Relaxed structures from a DFT study of interstitial Cu at the Al core of the 30° Shockley partial in AlAs (F-43m)

They can include metastable forms and reference structures, such as a clean host or a free molecule. Learned potentials proposed many of the starting structures, and made any amorphous part.

The defect in the perfect supercell (Al288As288Cu, charge +1), relaxed in r2SCAN:
577
Lattice="20.8685 -19.675 0 20.8685 19.675 0 0 0 16.0646" pbc="T T T"
As 20.868 -17.216 0
Al 23.186 -16.398 0
As 16.231 -13.936 0
As 23.185 -13.938 0
Al 18.549 -13.116 0
Al 25.501 -13.121 0.002
As 11.594 -10.657 0
As 18.549 -10.657 0
As 25.494 -10.66 0.003
Al 13.912 -9.838 0
Al 20.866 -9.837 0
Al 27.802 -9.833 0.019
As 13.912 -7.379 0
As 20.868 -7.378 0
Al 9.276 -6.56 0
Al 16.23 -6.559 0
Al 23.184 -6.557 0
Al 30.139 -6.556 0.018
As 9.275 -4.1 0
As 16.231 -4.1 0
As 23.186 -4.099 0
As 37.099 -4.099 0.002
Al 4.64 -3.28 0
Al 11.594 -3.283 0
Al 18.549 -3.281 0
Al 25.502 -3.277 0
Al 32.45 -3.26 0.019
As 4.638 -0.82 0
As 11.593 -0.822 0
As 18.55 -0.821 0
As 25.505 -0.819 0
As 32.461 -0.808 0.003
As 39.418 -0.82 0
Al 0.002 0 0
Al 6.957 -0.003 0
Al 13.912 -0.006 0.001
Al 20.868 -0.002 0
Al 27.822 0.002 0
Al 34.783 0.006 0.002
As 6.956 2.458 0
As 13.913 2.456 0.001
As 20.869 2.458 0
As 27.825 2.46 0
As 34.781 2.462 0
Al 9.275 3.272 0.001
Al 23.188 3.278 0
Al 30.143 3.281 0
Al 37.101 3.282 0
As 9.275 5.738 0.002
As 23.189 5.738 0
As 30.144 5.739 0
Al 18.556 6.554 -0.001
Al 25.508 6.558 0
Al 32.462 6.559 0
As 25.507 9.017 0
Al 27.827 9.837 0
As 20.872 12.296 0.001
As 27.825 12.296 0
Al 23.193 13.117 0.001
As 23.189 15.576 0
Al 18.556 16.398 0.001
Al 13.961 9.803 0.082
Al 19.709 -16.396 2.008
As 19.708 -13.937 2.008
As 26.664 -13.938 2.008
Al 15.072 -13.116 2.008
Al 22.026 -13.117 2.009
As 15.072 -10.657 2.008
As 22.024 -10.658 2.009
As 28.985 -10.66 2.008
Al 10.435 -9.838 2.008
Al 17.389 -9.838 2.008
Al 24.338 -9.837 2.012
Al 31.294 -9.826 2.019
As 10.434 -7.379 2.008
As 17.39 -7.378 2.008
As 24.346 -7.378 2.007
As 31.297 -7.375 2.017
Al 12.753 -6.56 2.008
Al 19.708 -6.559 2.008
Al 26.661 -6.555 2.01
Al 33.607 -6.554 2.019
As 5.797 -4.1 2.008
As 12.753 -4.1 2.008
As 19.709 -4.1 2.008
As 26.663 -4.098 2.008
As 33.624 -4.099 2.008
Al 8.117 -3.282 2.008
Al 15.071 -3.282 2.008
Al 22.026 -3.279 2.008
Al 28.979 -3.277 2.01
Al 35.943 -3.274 2.011
As 1.16 -0.82 2.008
As 8.115 -0.821 2.008
As 15.072 -0.822 2.009
As 22.027 -0.82 2.008
As 28.984 -0.82 2.007
As 35.941 -0.818 2.008
Al 3.479 -0.001 2.008
Al 10.434 -0.005 2.008
Al 17.39 -0.003 2.007
Al 24.345 0 2.008
Al 31.299 0.008 2.012
Al 38.261 0.003 2.009
As 3.478 2.459 2.008
As 10.433 2.457 2.009
As 17.391 2.458 2.007
As 24.347 2.459 2.008
As 31.302 2.463 2.009
As 38.259 2.46 2.008
Al 5.796 3.276 2.009
Al 12.751 3.272 2.008
Al 19.71 3.276 2.007
Al 26.665 3.28 2.008
Al 33.622 3.282 2.009
As 12.75 5.738 2.008
As 19.711 5.737 2.007
As 26.666 5.738 2.008
As 33.622 5.739 2.008
Al 15.076 6.531 2.014
Al 8.112 6.553 2.011
Al 22.031 6.557 2.007
Al 28.985 6.559 2.008
As 22.029 9.017 2.007
As 28.985 9.017 2.008
Al 17.418 9.842 2.014
Al 24.35 9.837 2.007
As 17.389 12.299 2.008
As 24.348 12.296 2.009
Al 19.715 13.121 2.008
Al 26.668 13.116 2.008
As 19.711 15.577 2.009
Al 22.032 16.397 2.008
As 15.103 8.995 2.057
As 20.869 -17.215 4.016
Al 23.187 -16.397 4.016
As 16.231 -13.936 4.016
As 23.186 -13.937 4.016
Al 18.549 -13.117 4.016
Al 25.503 -13.118 4.017
As 11.594 -10.657 4.016
As 18.549 -10.658 4.016
As 25.505 -10.658 4.016
Al 13.912 -9.838 4.016
Al 20.865 -9.838 4.017
Al 27.82 -9.837 4.018
As 13.912 -7.379 4.016
As 20.868 -7.378 4.016
As 27.821 -7.378 4.017
Al 9.276 -6.56 4.016
Al 16.231 -6.56 4.016
Al 23.184 -6.557 4.016
Al 30.133 -6.551 4.026
As 9.275 -4.1 4.016
As 16.231 -4.1 4.016
As 23.186 -4.099 4.016
As 30.142 -4.096 4.017
As 37.102 -4.096 4.017
Al 4.64 -3.28 4.016
Al 11.594 -3.282 4.016
Al 18.549 -3.281 4.016
Al 25.502 -3.277 4.017
Al 32.46 -3.276 4.018
As 4.638 -0.821 4.016
As 11.593 -0.822 4.016
As 18.55 -0.821 4.015
As 25.505 -0.819 4.016
As 32.463 -0.819 4.016
As 39.419 -0.818 4.016
Al 0.002 0.001 4.016
Al 6.956 -0.003 4.016
Al 13.911 -0.004 4.016
Al 20.868 -0.002 4.016
Al 27.823 0.002 4.016
Al 34.781 0.003 4.017
As 6.955 2.457 4.016
As 13.912 2.458 4.016
As 20.869 2.458 4.015
As 27.825 2.459 4.016
As 34.781 2.46 4.016
Al 9.273 3.274 4.017
Al 16.233 3.269 4.018
Al 23.188 3.278 4.016
Al 30.142 3.282 4.017
Al 37.1 3.281 4.016
As 9.273 5.735 4.017
As 16.236 5.73 4.021
As 23.188 5.738 4.015
As 30.143 5.739 4.016
Al 11.589 6.553 4.018
Al 18.555 6.554 4.016
Al 25.508 6.558 4.016
Al 32.462 6.559 4.016
As 11.592 9.015 4.015
As 18.559 9.015 4.021
As 25.507 9.017 4.015
Al 13.905 9.843 4.034
Al 20.878 9.838 4.018
Al 27.827 9.837 4.015
As 13.914 12.299 4.015
As 20.869 12.297 4.016
As 27.825 12.296 4.016
Al 16.234 13.123 4.018
Al 23.19 13.118 4.016
As 23.188 15.576 4.016
Al 18.554 16.4 4.017
Al 19.71 -16.395 6.024
As 19.709 -13.936 6.024
As 26.664 -13.938 6.024
Al 15.072 -13.116 6.024
Al 22.027 -13.117 6.024
As 15.071 -10.658 6.024
As 22.028 -10.658 6.024
As 28.982 -10.66 6.024
Al 10.435 -9.838 6.024
Al 17.389 -9.838 6.024
Al 24.345 -9.838 6.024
Al 31.295 -9.837 6.024
As 10.434 -7.379 6.024
As 17.39 -7.379 6.024
As 24.344 -7.379 6.024
As 31.303 -7.379 6.024
Al 12.753 -6.56 6.024
Al 19.708 -6.559 6.024
Al 26.658 -6.556 6.024
Al 33.618 -6.551 6.024
As 5.797 -4.1 6.024
As 12.753 -4.1 6.024
As 19.708 -4.099 6.024
As 26.664 -4.098 6.024
As 33.623 -4.096 6.024
Al 8.116 -3.281 6.024
Al 15.071 -3.281 6.024
Al 22.026 -3.279 6.024
Al 28.979 -3.274 6.024
Al 35.942 -3.274 6.024
As 1.16 -0.82 6.024
As 8.115 -0.822 6.024
As 15.071 -0.821 6.024
As 22.027 -0.82 6.024
As 28.983 -0.818 6.024
As 35.941 -0.818 6.024
Al 3.479 -0.001 6.024
Al 10.434 -0.004 6.024
Al 17.391 -0.006 6.024
Al 24.345 0.001 6.024
Al 31.302 0.002 6.024
Al 38.261 0.003 6.024
As 3.478 2.458 6.024
As 10.434 2.457 6.024
As 17.393 2.454 6.024
As 24.346 2.459 6.024
As 31.303 2.459 6.024
As 38.259 2.46 6.024
Al 5.795 3.276 6.024
Al 12.751 3.274 6.024
Al 19.711 3.275 6.024
Al 26.665 3.279 6.024
Al 33.621 3.281 6.024
As 12.752 5.736 6.024
As 19.712 5.736 6.024
As 26.666 5.738 6.024
As 33.621 5.739 6.024
Al 8.111 6.554 6.024
Al 15.07 6.551 6.024
Al 22.032 6.557 6.024
Al 28.984 6.559 6.024
As 15.077 9.014 6.024
As 22.034 9.016 6.024
As 28.984 9.018 6.024
Al 17.396 9.841 6.024
Al 24.353 9.838 6.024
As 17.392 12.298 6.024
As 24.347 12.297 6.024
Al 19.713 13.119 6.024
Al 26.667 13.116 6.024
As 19.711 15.577 6.024
Al 22.031 16.397 6.024
As 20.869 -17.215 8.032
Al 23.187 -16.397 8.032
As 16.231 -13.936 8.032
As 23.186 -13.937 8.032
Al 18.549 -13.117 8.032
Al 25.503 -13.118 8.031
As 11.594 -10.657 8.032
As 18.549 -10.658 8.031
As 25.505 -10.658 8.033
Al 13.912 -9.838 8.032
Al 20.865 -9.838 8.031
Al 27.82 -9.837 8.03
As 13.912 -7.379 8.032
As 20.868 -7.378 8.032
As 27.821 -7.379 8.031
Al 9.276 -6.56 8.032
Al 16.23 -6.559 8.032
Al 23.184 -6.557 8.032
Al 30.133 -6.551 8.022
As 9.275 -4.1 8.032
As 16.231 -4.1 8.032
As 23.186 -4.099 8.032
As 30.142 -4.096 8.031
As 37.102 -4.097 8.031
Al 4.64 -3.28 8.032
Al 11.594 -3.282 8.032
Al 18.549 -3.281 8.032
Al 25.502 -3.277 8.031
Al 32.46 -3.276 8.03
As 4.638 -0.821 8.032
As 11.593 -0.822 8.032
As 18.55 -0.821 8.033
As 25.505 -0.819 8.032
As 32.463 -0.819 8.033
As 39.419 -0.818 8.032
Al 0.002 0.001 8.032
Al 6.956 -0.003 8.032
Al 13.911 -0.004 8.032
Al 20.868 -0.002 8.032
Al 27.823 0.002 8.032
Al 34.781 0.003 8.031
As 6.955 2.457 8.032
As 13.912 2.458 8.032
As 20.869 2.458 8.032
As 27.825 2.459 8.032
As 34.781 2.46 8.032
Al 9.273 3.274 8.031
Al 16.233 3.269 8.03
Al 23.188 3.278 8.032
Al 30.142 3.282 8.031
Al 37.1 3.281 8.032
As 9.273 5.735 8.031
As 16.236 5.73 8.026
As 23.188 5.738 8.032
As 30.143 5.739 8.031
Al 11.589 6.553 8.03
Al 18.555 6.554 8.031
Al 25.508 6.558 8.032
Al 32.462 6.559 8.032
As 11.592 9.015 8.033
As 18.559 9.015 8.026
As 25.507 9.017 8.033
Al 13.905 9.843 8.013
Al 20.878 9.838 8.03
Al 27.827 9.837 8.033
As 13.914 12.299 8.033
As 20.869 12.297 8.032
As 27.825 12.296 8.032
Al 16.234 13.123 8.03
Al 23.19 13.118 8.032
As 23.188 15.576 8.032
Al 18.554 16.4 8.031
Al 19.709 -16.396 10.04
As 19.708 -13.937 10.04
As 26.664 -13.938 10.04
Al 15.072 -13.116 10.04
Al 22.026 -13.117 10.039
As 15.072 -10.657 10.04
As 22.024 -10.658 10.039
As 28.985 -10.66 10.04
Al 10.435 -9.838 10.04
Al 17.389 -9.838 10.04
Al 24.338 -9.837 10.036
Al 31.294 -9.826 10.03
As 10.434 -7.379 10.04
As 17.39 -7.378 10.04
As 24.346 -7.378 10.041
As 31.297 -7.375 10.031
Al 12.753 -6.56 10.04
Al 19.708 -6.559 10.04
Al 26.661 -6.555 10.038
Al 33.607 -6.555 10.03
As 5.797 -4.1 10.04
As 12.753 -4.1 10.04
As 19.709 -4.1 10.04
As 26.663 -4.098 10.04
As 33.624 -4.099 10.04
Al 8.117 -3.282 10.04
Al 15.071 -3.282 10.04
Al 22.026 -3.279 10.04
Al 28.979 -3.277 10.038
Al 35.943 -3.274 10.037
As 1.16 -0.82 10.04
As 8.115 -0.821 10.04
As 15.072 -0.822 10.039
As 22.027 -0.82 10.04
As 28.984 -0.82 10.041
As 35.941 -0.818 10.04
Al 3.479 -0.001 10.04
Al 10.434 -0.005 10.04
Al 17.39 -0.003 10.041
Al 24.345 0 10.04
Al 31.299 0.007 10.036
Al 38.261 0.002 10.039
As 3.478 2.459 10.04
As 10.433 2.457 10.039
As 17.391 2.458 10.041
As 24.347 2.459 10.04
As 31.302 2.463 10.039
As 38.259 2.46 10.04
Al 5.796 3.276 10.039
Al 12.751 3.272 10.04
Al 19.71 3.276 10.04
Al 26.665 3.28 10.04
Al 33.622 3.282 10.039
As 12.75 5.738 10.04
As 19.711 5.737 10.04
As 26.666 5.738 10.04
As 33.622 5.739 10.04
Al 15.076 6.53 10.034
Al 8.112 6.553 10.037
Al 22.031 6.557 10.04
Al 28.985 6.559 10.04
As 15.104 8.995 9.989
As 22.029 9.017 10.041
As 28.985 9.017 10.04
Al 17.418 9.843 10.034
Al 24.35 9.837 10.041
As 17.389 12.299 10.04
As 24.348 12.296 10.039
Al 19.715 13.12 10.04
Al 26.668 13.116 10.04
As 19.711 15.577 10.039
Al 22.032 16.397 10.04
As 20.868 -17.216 12.048
Al 23.186 -16.398 12.048
As 16.231 -13.936 12.048
As 23.185 -13.938 12.048
Al 18.549 -13.116 12.048
Al 25.501 -13.121 12.046
As 11.594 -10.657 12.048
As 18.549 -10.657 12.048
As 25.494 -10.66 12.045
Al 13.912 -9.838 12.048
Al 20.866 -9.837 12.048
Al 27.802 -9.833 12.029
As 13.912 -7.379 12.048
As 20.868 -7.378 12.048
Al 9.276 -6.56 12.048
Al 16.23 -6.559 12.048
Al 23.184 -6.557 12.048
Al 30.139 -6.556 12.031
As 9.275 -4.1 12.048
As 16.231 -4.1 12.048
As 23.186 -4.099 12.048
As 37.099 -4.1 12.046
Al 4.64 -3.28 12.048
Al 11.594 -3.283 12.048
Al 18.549 -3.281 12.048
Al 25.502 -3.277 12.047
Al 32.45 -3.26 12.029
As 4.638 -0.82 12.048
As 11.593 -0.822 12.048
As 18.55 -0.821 12.048
As 25.505 -0.819 12.048
As 32.461 -0.808 12.045
As 39.418 -0.82 12.048
Al 0.002 0 12.048
Al 6.957 -0.003 12.048
Al 13.912 -0.007 12.047
Al 20.868 -0.002 12.048
Al 27.822 0.002 12.048
Al 34.783 0.006 12.046
As 6.956 2.458 12.048
As 13.913 2.456 12.046
As 20.869 2.458 12.048
As 27.825 2.46 12.048
As 34.781 2.462 12.048
Al 9.275 3.272 12.047
Al 16.232 3.272 12.05
Al 23.188 3.278 12.048
Al 30.143 3.281 12.048
Al 37.101 3.282 12.048
As 9.275 5.738 12.046
As 23.189 5.738 12.048
As 30.144 5.739 12.048
Al 18.556 6.554 12.049
Al 25.508 6.558 12.048
Al 32.462 6.559 12.048
As 25.507 9.017 12.048
Al 13.962 9.802 11.964
Al 20.875 9.838 12.05
Al 27.827 9.837 12.048
As 20.872 12.297 12.046
As 27.825 12.296 12.048
Al 23.193 13.117 12.047
As 23.189 15.576 12.048
Al 18.556 16.398 12.047
As 27.825 -7.376 12.05
As 30.142 -4.1 12.05
As 16.233 5.738 12.05
Al 11.596 6.54 12.055
As 11.598 9.023 12.056
As 18.55 9.015 12.05
As 13.908 12.291 12.057
Al 16.249 13.12 12.055
Al 19.711 -16.394 14.056
As 19.709 -13.936 14.056
As 26.656 -13.944 14.056
Al 15.072 -13.116 14.056
Al 22.026 -13.117 14.056
As 15.072 -10.657 14.056
As 22.025 -10.658 14.056
As 28.918 -10.681 14.056
Al 31.198 -9.875 14.057
Al 10.435 -9.838 14.056
Al 17.389 -9.838 14.056
Al 24.34 -9.836 14.056
As 10.434 -7.379 14.056
As 17.39 -7.379 14.056
As 24.345 -7.378 14.056
As 31.313 -7.385 14.056
Al 12.753 -6.56 14.056
Al 19.708 -6.559 14.056
Al 26.659 -6.554 14.056
Al 33.622 -6.447 14.057
As 5.797 -4.1 14.056
As 12.753 -4.1 14.056
As 19.708 -4.1 14.056
As 26.663 -4.097 14.056
As 33.622 -4.029 14.056
Al 8.116 -3.282 14.056
Al 15.071 -3.282 14.056
Al 22.026 -3.279 14.056
Al 28.977 -3.275 14.056
Al 35.964 -3.26 14.056
As 1.159 -0.82 14.056
As 8.115 -0.822 14.056
As 15.072 -0.821 14.056
As 22.027 -0.82 14.056
As 28.983 -0.819 14.056
As 35.944 -0.808 14.056
Al 3.479 -0.002 14.056
Al 10.433 -0.007 14.056
Al 17.39 -0.005 14.056
Al 24.345 0 14.056
Al 31.299 0.006 14.056
Al 38.265 0.007 14.056
As 3.475 2.456 14.056
As 10.432 2.456 14.056
As 17.392 2.457 14.056
As 24.347 2.459 14.056
As 31.302 2.462 14.056
As 38.261 2.463 14.056
Al 5.793 3.271 14.056
Al 12.752 3.259 14.056
Al 19.712 3.275 14.056
Al 26.665 3.28 14.056
Al 33.622 3.281 14.056
As 12.753 5.725 14.056
As 19.712 5.736 14.056
As 26.666 5.738 14.056
As 33.622 5.739 14.056
Al 8.105 6.53 14.056
Al 15.065 6.54 14.056
Al 22.032 6.557 14.056
Al 28.985 6.559 14.056
As 15.063 9.023 14.056
As 22.03 9.016 14.056
As 28.985 9.017 14.056
Al 17.405 9.849 14.056
Al 24.351 9.837 14.056
Cu 12.739 10.669 14.052
As 17.403 12.301 14.056
As 24.348 12.296 14.056
Al 19.727 13.123 14.056
Al 26.668 13.116 14.056
As 19.711 15.578 14.056
Al 22.033 16.397 14.056
As 27.825 -7.376 16.062
As 30.142 -4.1 16.062
Al 16.232 3.272 16.063
As 16.233 5.738 16.062
Al 11.596 6.54 16.058
As 11.597 9.023 16.056
As 18.55 9.015 16.062
Al 20.875 9.838 16.063
As 13.908 12.291 16.056
Al 16.249 13.12 16.058
